Compound, Case, Method, Remark, Result
amorphous In-Ga-Zn oxide (In:Ga:Zn = 2:1:1), "random O atom, defect-free", r2SCAN with half a core hole, such values missed their lab check; a learned potential made the glass, "onset of the O K-edge absorption (where the cross-section reaches 0.25 Mb, with 1 eV broadening, calibrated to ZnO's measured peak, mean over the 6 sites where it's bonded to 3 In) 531.05 eV; onset of the O K-edge absorption (where the cross-section reaches 0.25 Mb, with 1 eV broadening, calibrated to ZnO's measured peak, mean over the 7 sites where it's bonded to 3 In and 1 Ga) 531.94 eV; onset of the O K-edge absorption (where the cross-section reaches 0.25 Mb, with 1 eV broadening, calibrated to ZnO's measured peak, mean over the 7 sites where it's bonded to 3 In and 1 Zn) 531.50 eV; onset of the O K-edge absorption (where the cross-section reaches 0.25 Mb, with 1 eV broadening, calibrated to ZnO's measured peak, mean over the 7 sites where it's bonded to 4 In) 531.38 eV; onset of the O K-edge absorption (where the cross-section reaches 0.25 Mb, with 1 eV broadening, calibrated to ZnO's measured peak, mean over the 6 sites where it's bonded to 1 In and 2 Ga) 532.34 eV; onset of the O K-edge absorption (where the cross-section reaches 0.25 Mb, with 1 eV broadening, calibrated to ZnO's measured peak, mean over the 4 sites where it's bonded to 1 In, 2 Ga and 1 Zn) 532.51 eV"
amorphous In-Ga oxide (In:Ga = 1:5), "mean spectrum of 64 random O atoms, defect-free, 1 eV broadening, energy scale calibrated to ZnO's measured peak", r2SCAN with a full core hole, such values missed their lab check; a learned potential made the glass, onset of the O K-edge absorption (where the cross-section reaches 0.25 Mb) 532.60 eV; centroid of the O K-edge absorption (over 528 to 548 eV) 538.85 eV; peak energy of the O K-edge absorption (the only peak) 534.6 eV
amorphous In-Ga-O with In:Ga = 2:1, "O atom (neighbours In at 2.08 Å (which has 5 O), In at 2.10 Å (6 O), In at 2.24 Å (6 O); 2.49 Å from the defect) at an O vacancy (charge 0; the missing O was bonded to 4 In; nearest metals In at 1.9 Å, In at 2.1 Å, In at 2.2 Å, In at 2.6 Å and In at 3.6 Å), broadened by 1 eV, energy scale aligned to the experimental peak of ZnO", r2SCAN with a full core hole, such values missed their lab check; a learned potential made the glass; it may ionize in a larger cell, onset of the O K-edge absorption (where the cross-section reaches 0.25 Mb) 531.22 eV; centroid of the O K-edge absorption (over 528 to 548 eV) 538.26 eV; peak energy of the O K-edge absorption (1st of 3 peaks) 532.7 eV; peak energy of the O K-edge absorption (2nd of 3 peaks) 535.5 eV; peak energy of the O K-edge absorption (3rd of 3 peaks) 538.5 eV
amorphous Ga-Zn-O with Ga:Zn = 2:1, "O atom (neighbours Ga at 1.81 Å (which has 4 O), Ga at 1.83 Å (4 O), Zn at 2.04 Å (5 O)), defect-free quenched configuration #7, spectral broadening 1 eV, measured ZnO peak used as the energy calibration standard", LAK with a full core hole on r2SCAN geometries, such values missed their lab check; a learned potential made the glass, onset of the O K-edge absorption (where the cross-section reaches 0.25 Mb) 532.35 eV; centroid of the O K-edge absorption (over 528 to 548 eV) 538.50 eV; peak energy of the O K-edge absorption (1st of 3 peaks) 534.6 eV; peak energy of the O K-edge absorption (2nd of 3 peaks) 536.2 eV; peak energy of the O K-edge absorption (3rd of 3 peaks) 544.6 eV
amorphous Ga-Zn-O with Ga:Zn = 5:1, "O atom (neighbours Ga at 1.82 Å (which has 4 O), Ga at 1.84 Å (4 O), Ga at 1.98 Å (5 O)), defect-free quenched configuration #1, spectral broadening 1 eV, measured ZnO peak used as the energy calibration standard", r2SCAN with a full core hole, such values missed their lab check; a learned potential made the glass, onset of the O K-edge absorption (where the cross-section reaches 0.25 Mb) 532.92 eV; centroid of the O K-edge absorption (over 528 to 548 eV) 539.06 eV; peak energy of the O K-edge absorption (1st of 4 peaks) 534.4 eV; peak energy of the O K-edge absorption (2nd of 4 peaks) 536.3 eV; peak energy of the O K-edge absorption (3rd of 4 peaks) 537.6 eV; peak energy of the O K-edge absorption (4th of 4 peaks) 541.2 eV
a-InGaZnO (In:Ga:Zn = 1:1:2), "O atom (neighbours Ga at 1.87 Å (which has 4 O), Zn at 2.00 Å (4 O), In at 2.04 Å (4 O); 2.48 Å from the defect) at an O vacancy (charge +2; the missing O was bonded to 1 In, 1 Ga and 1 Zn; nearest metals In at 2.2 Å, Ga at 2.3 Å, Zn at 2.4 Å, Zn at 3.2 Å and Zn at 3.3 Å), broadened by 1 eV, energy scale aligned to the experimental peak of ZnO", LAK with a full core hole on r2SCAN geometries, such values missed their lab check; a learned potential made the glass, onset of the O K-edge absorption (where the cross-section reaches 0.25 Mb) 530.37 eV; centroid of the O K-edge absorption (over 528 to 548 eV) 538.30 eV; peak energy of the O K-edge absorption (1st of 3 peaks) 530.8 eV; peak energy of the O K-edge absorption (2nd of 3 peaks) 535.3 eV; peak energy of the O K-edge absorption (3rd of 3 peaks) 546.2 eV
non-crystalline InGaZnO₄ formed by cooling at 3 kelvin per picosecond, "O atom (neighbours Ga at 1.79 Å (which has 4 O), In at 2.08 Å (6 O), In at 2.19 Å (6 O)), defect-free quenched configuration #7, spectral broadening 1 eV, measured ZnO peak used as the energy calibration standard", r2SCAN with half a core hole, such values missed their lab check; a learned potential made the glass, onset of the O K-edge absorption (where the cross-section reaches 0.25 Mb) 531.89 eV; centroid of the O K-edge absorption (over 528 to 548 eV) 539.04 eV; peak energy of the O K-edge absorption (1st of 4 peaks) 533.5 eV; peak energy of the O K-edge absorption (2nd of 4 peaks) 535.5 eV; peak energy of the O K-edge absorption (3rd of 4 peaks) 537.6 eV; peak energy of the O K-edge absorption (4th of 4 peaks) 539.6 eV
amorphous In-Zn-O with In:Zn = 2:1, "O atom (neighbours In at 2.14 Å (which has 5 O), In at 2.19 Å (5 O), In at 2.24 Å (6 O), In at 2.28 Å (6 O)), defect-free quenched configuration #1, spectral broadening 1 eV, measured ZnO peak used as the energy calibration standard", r2SCAN with half a core hole, such values missed their lab check; a learned potential made the glass, onset of the O K-edge absorption (where the cross-section reaches 0.25 Mb) 531.49 eV; centroid of the O K-edge absorption (over 528 to 548 eV) 538.17 eV; peak energy of the O K-edge absorption (1st of 3 peaks) 534.1 eV; peak energy of the O K-edge absorption (2nd of 3 peaks) 536.8 eV; peak energy of the O K-edge absorption (3rd of 3 peaks) 542.3 eV